{"compound": "bilayer of WSiGeN4 (N-Si-N-W-N-Ge-N from the bottom) on WSiGeN4 (N-Ge-N-W-N-Si-N from the bottom) in AbBcBbA AbBcBbA stacking", "system": "atomic planes listed from the bottom, A/B/C for anions and a/b/c for cations", "method": "optB86b-vdW", "remark": "not checked against measurements", "E_rel vs. AbBcBbA BcCaCcB stacking [meV per unit cell]": 65.58, "d_int (distance between the layers' facing atomic planes) [Å]": 3.496}
{"compound": "a parallel bilayer of MoSi2N4 in AbBcBbA AbBcBbA stacking", "system": "at -2% biaxial strain, sites lettered from the bottom, anions in capitals", "method": "rev-vdW-DF2", "remark": "not checked against measurements", "E_rel vs. AbBcBbA BcCaCcB stacking [meV per unit cell]": 50.01, "d_int (distance between the layers' facing atomic planes) [Å]": 3.429}